[r²SCAN] LaFe3Si2 (P63/mmc): orbital-resolved DOS at E_F for La 5d (eV⁻¹ per La atom) = 0.49, orbital-resolved DOS at E_F for La 4f (eV⁻¹ per La atom) = 0.070, orbital-resolved DOS at E_F for Fe 3d (eV⁻¹ per Fe atom) = 0.59, orbital-resolved DOS at E_F for Si 3p (eV⁻¹ per Si atom) = 0.21
[r²SCAN] CeRuB2 (#62): orbital-resolved DOS at E_F for Ce 5d (eV⁻¹ per Ce atom) = 0.13, orbital-resolved DOS at E_F for Ce 4f (eV⁻¹ per Ce atom) = 0.41, orbital-resolved DOS at E_F for Ru 4d (eV⁻¹ per Ru atom) = 0.20, orbital-resolved DOS at E_F for B 2p (eV⁻¹ per B atom) = 0.033
[r²SCAN] MgAg2Cd (#225): orbital-resolved DOS at E_F for Ag 4d (eV⁻¹ per Ag atom) = 0.026, orbital-resolved DOS at E_F for Cd 4d (eV⁻¹ per Cd atom) = 0.005
[r²SCAN+rVV10] In15SnBi4 (#123): orbital-resolved DOS at E_F for In 5s (eV⁻¹ per In atom) = 0.13, orbital-resolved DOS at E_F for In 5p (eV⁻¹ per In atom) = 0.26, orbital-resolved DOS at E_F for Sn 5s (eV⁻¹ per Sn atom) = 0.061, orbital-resolved DOS at E_F for Sn 5p (eV⁻¹ per Sn atom) = 0.53, orbital-resolved DOS at E_F for Bi 6s (eV⁻¹ per Bi atom) = 0.036, orbital-resolved DOS at E_F for Bi 6p (eV⁻¹ per Bi atom) = 0.45
[r²SCAN] Fe3CoB4 (#6): orbital-resolved DOS at E_F for Fe 3d (eV⁻¹ per Fe atom) = 0.67, orbital-resolved DOS at E_F for Co 3d (eV⁻¹ per Co atom) = 0.73, orbital-resolved DOS at E_F for B 2p (eV⁻¹ per B atom) = 0.11
[r²SCAN] Li4ZrNbTe2O12 (#1): orbital-resolved DOS at E_F for Zr 4d (eV⁻¹ per Zr atom) = 0.13, orbital-resolved DOS at E_F for Nb 4d (eV⁻¹ per Nb atom) = 0.45, orbital-resolved DOS at E_F for Te 5s (eV⁻¹ per Te atom) = 0.30, orbital-resolved DOS at E_F for Te 5p (eV⁻¹ per Te atom) = 0.016, orbital-resolved DOS at E_F for O 2p (eV⁻¹ per O atom) = 0.083
[r²SCAN] MnCo3Ge2 (#164): orbital-resolved DOS at E_F for Mn 3d (eV⁻¹ per Mn atom) = 0.30, orbital-resolved DOS at E_F for Co 3d (eV⁻¹ per Co atom) = 0.30, orbital-resolved DOS at E_F for Ge 4s (eV⁻¹ per Ge atom) = 0.054, orbital-resolved DOS at E_F for Ge 4p (eV⁻¹ per Ge atom) = 0.17
[r²SCAN] Pd3Sn2Se2 (#166): orbital-resolved DOS at E_F for Pd 4d (eV⁻¹ per Pd atom) = 0.47, orbital-resolved DOS at E_F for Sn 5s (eV⁻¹ per Sn atom) = 0.16, orbital-resolved DOS at E_F for Sn 5p (eV⁻¹ per Sn atom) = 0.24, orbital-resolved DOS at E_F for Se 4p (eV⁻¹ per Se atom) = 0.54